DFT results

Within optB88-vdW//rev-vdW-DF2, the reaction Ru(PhEt)* → Ru(cyclo[C(CHCH3)CHCHCHCHCH])* + H* on Ru(0001) (PhEt: ethylbenzene) (remark: this method puts whole depositions too far uphill) is found to have a Δ_rE for separately adsorbed species of -0.27 eV. Within r2SCAN+rVV10, the band of the antisymmetric deformation of CH3 bonded to C (mixed with the antisymmetric deformation of CH3 bonded to N; scissor of CH2 bonded to C and N; 5 modes per cell) at the reacting site after the step N-H* + Hf(NEtMe)4 → N-Hf(NEtMe)3* + HNEtMe on AlN(10-10) with 1 ML NH2 atop surface Al and 1 ML H atop surface N (one per site) (0.9 nm² cell) (remark: not checked against measurements; noisy force constants; the product may have lower forms) is found to have an IR band intensity per simulation cell (electric field along the surface normal) of 4.0 km/mol. Within harmonic transition-state theory on optB88-vdW//rev-vdW-DF2, the reaction TiCpCl3* → TiCl3* + (Cp)* on Si-terminated C54-TiSi2(111) (remark: the same calculation in rev-vdW-DF2 missed its lab check on barriers; DFT didn't follow the whole path) is found to have a 200 °C forward rate constant, log10(k/s⁻¹) of 1.1, a 300 °C forward rate constant, log10(k/s⁻¹) of 3.0, a 400 °C forward rate constant, log10(k/s⁻¹) of 4.3 and a log10 of the reaction probability per incident gas molecule at 300 °C of -8.2. The etch step ClF3(g) → ClF2 (near the surface, with no covalent bond to it) + F (on 1 B), where the ClF2 is held as an anion (ClF3 breaking its Cl-F bond) on monolayer h-BN (1.35 nm² cell) was studied in transition-state theory on RPBE//r2SCAN+rVV10 (remark: not checked against measurements; a spin crossing wasn't calculated; its electronic state is in doubt), where its common logarithm of the rate in s⁻¹ per empty site for crossing the barrier from the gas at 1 Torr and 25 °C equals -10.2, its common logarithm of the rate in s⁻¹ per empty site for crossing the barrier from the gas at 1 Torr and 250 °C equals -4.9 and its common logarithm of the rate in s⁻¹ per empty site for crossing the barrier from the gas at 1 Torr and 600 °C equals -1.8. Within r2SCAN+rVV10 on rescaled r2SCAN geometries, an interstitial O atom (O_{i}) in tetragonal niobium trialuminide (space group I4/mmm, #139) (most stable site, O next to 5 Al and 1 Nb, O taken from O2 gas) (remark: not checked against measurements) is found to have a dissolution energy neglecting zero-point vibrations of -1.68 eV and a ZPE-corrected solution energy (ZPE from r2SCAN) of -1.67 eV. The reaction RuO2(μ-O)2* + H2 → (RuO2(μ-O)2·H2)* (with its H-H bond parted) on amorphous Si3N4 with 4.3 NH2 and 4.3 NH per nm², carrying the product of RuO4 → RuO4* (with new covalent bonds) (1.16 nm² cell) was studied in HSE06-D3(BJ)//r2SCAN+rVV10 (remark: not checked against measurements; a spin crossing wasn't calculated; its edge-sharing tetrahedra may be unusually reactive; one patch of a glass that a learned potential made; the precursor's own reaction is doubtful; the slab has a lower form), where its activation energy from the adsorbed state equals 0.82 eV and its ΔE_TS (vs. separated reactants) equals 0.72 eV. Within PBEsol ΔSCF on HSE06 geometries, an O atom (bonded to 2 Si at 1.64 to 1.71 Å with an angle of 134°; 2.8 Å from the defect's centre; 2.1 Å into the Si from the interface) at a regular Si-Si bond with added H (charge +1; 1.9 Å into the Si from the interface) in a stack of structural model 2 of SiO2 on (001)-oriented Si (remark: atoms' shifts narrowly missed their lab check; one small model of the interface; includes this model's interface dipole) is found to have an O 1s binding energy shift relative to the average inside the defect-free amorphous SiO2 of -0.84 eV, an O 1s core-level shift in the initial-state approximation, relative to the average for atoms inside the amorphous SiO2 in the absence of the defect of 0.89 eV and an O 1s final-state shift, referenced to the mean peak position in the interior of the pristine amorphous SiO2 of -1.73 eV. Within HSE06 on r2SCAN geometries, an O atom (bonded to 2 In and 1 Zn; 3.53 Å from the defect) at an O vacancy holding one H (charge +1; as H on metal; the missing O was bonded to 2 Ga and 1 Zn; nearest metals Ga at 1.8 Å, Zn at 2.0 Å, Ga at 2.8 Å, Zn at 3.2 Å and In at 3.3 Å) in am-InGaZnO4 (remark: such values missed their lab check; a learned potential made the glass) is found to have a C_Q (e²qQ/h) of ¹⁷O of 3.83 MHz.